At the r2SCAN on HSE06 geometries level, a vacancy of Ga next to interstitial H in zinc-blende GaAs (F-43m) (charge 0, spin 1, about Cs symmetry, nucleus: As with 4 Ga at 2.45 to 2.47 Å, 4.04 Å from the atom with the most spin, mean of 2 alike) (remark: the ground state is unsure) shows a quadrupole coupling eQVzz/h of ⁷⁵As of 9.60 MHz and a net spin on the atom (in its Voronoi cell) of 0.043 electrons.